DFT results

Within PET-MAD-S 1.6 (machine-learned potential), PbWF6 in P312 is found to have an E_form of -2.5 eV per atom.
Within HSE06+D3(BJ), MoW2S5Te in #8 (remark: doubtful: it includes the strain energy of another functional's geometry) is found to have an E_form of -0.9 eV per atom.
Au2CdSiSeS2Te in Cm was studied in DFT-r2SCAN, where its E_form equals -0.3 eV per atom.
Within MACE-MPA-0 (machine-learned potential), ordered Hg0.4Mg0.6S0.6Te0.4 in #160 is found to have an E_form of -0.7 eV per atom.